Calculated properties

hydroxylated HfO₂(1̄11) (monoclinic) with 2.3 terminal OH, 2.3 bridging OH and 2.3 H₂O per square nanometre, reaction O-H* + Zr(NMe2)4 → O-Zr(NMe2)3* + HNMe2 (first ligand exchange), 1.31 nm² cell; rev-vdW-DF2//r2SCAN+rVV10 (remark: r2SCAN+rVV10 missed its lab check on barriers; a barrierless path may exist; other bonds change too); activation barrier (from the adsorbed state) 0.01 eV; transition-state energy (relative to the separated reactants) -1.12 eV; reverse barrier (from the adsorbed products) 0.21 eV
α-cristobalite SiO₂ (101) with silanol number α_OH = 4.9 nm⁻² (single silanols), F atom (in F4H3N2W; bonded to W) of the adsorbed product of the step O-WF5* + N2H4 → O-WF4(NHNH2)* + HF (earlier: WF6 binds at O-H and loses F as HF), coverage 0.61 per nm²; r2SCAN ΔSCF on r2SCAN+rVV10 geometries (remark: its lab check passed, but had no case like this; the product may have lower forms; less sure, as electrons probably drifted into a level that the hole pulls down); core-level F 1s binding energy (from the vacuum level of the adsorbate-free surface, calibrated to one measured line) 691.19 eV
(2×2)-O_hcp/Ru(0001) at θ_O = 0.25, C atom (in C13H17HfO; bonded to H, 2 C and Hf; one of 8 alike) of reacted Hf(MeCp)2Me(OMe) (split into C13H17HfO (on O) and CH3 (on Ru)), coverage 0.57 per nm²; PBEsol ΔSCF on r2SCAN+rVV10 geometries (remark: its lab check passed, but had no case like this; other products may be lower; a charge-transfer final state, so the main line may lie higher); core-level C 1s binding energy (from the Fermi level, calibrated to one measured line) 284.60 eV
wurtzite ZnO [P63mc], Ga on Zn's site next to a vacancy of O, net spin 0 μB at charge +3 and 1 μB at charge +2, in a metastable form at charge +2; r²SCAN (remark: one charge is never the lowest (negative U); the pair isn't bound at some charges); mass-weighted displacement ΔQ between the charge states (+3/+2) 6.35 amu^½ Å; largest displacement of an atom between the charge states (+3/+2) 0.43 Å
O2 adsorbed on Rh(211) precovered with 1.7 hfac per nm², 1.78 nm² cell, hfac: hexafluoroacetylacetonate; RPBE//rev-vdW-DF2 (remark: the same calculation in rev-vdW-DF2 missed its lab check on clean surfaces; an adsorbed state may be short-lived; it may split as it lands; the layer has a lower arrangement that the search missed; the search may have missed a lower arrangement of the layer; the clean surface's cell may differ in width); change in adsorption energy from the clean surface (positive if weaker) 0.38 eV
pristine Mo(110) slab, band of the symmetric C-H stretch of CH3 bonded to N (one mode per cell) at the reacting site after the step SiMe3(NMe2) → SiMe3* + NMe2*, 1.1 nm² cell; r2SCAN+rVV10 (remark: such values missed their lab check in r2SCAN+rVV10; the product may have lower forms); harmonic wavenumber 2886 cm-1; anharmonic wavenumber (Morse estimate) 2749 cm-1; harmonic wavenumber with D in place of H 2080 cm-1
N vacancy with 2 H atoms added near the interface between Si₂N₂O and Si(001), 0.2 Å into the Si from interface 1; HSE (remark: one site in one model; the passivant doesn't stay bonded at the defect; the defect moves or rebonds away from this site); net spin moment (charge state +3) 0.00 μB